* interstitial N at the 52.2° Σ75 asymmetric GB in bcc Mo with (3 -4 0)/(2 -11 10) planes, position 104 in the MLIP stability order of 147 sites (most stable = 1), coverage of 0.67 solute atoms per nm²: RPBE (remark: not checked against measurements) E_seg relative to the most stable site in bulk Mo (negative if bound) -0.61 eV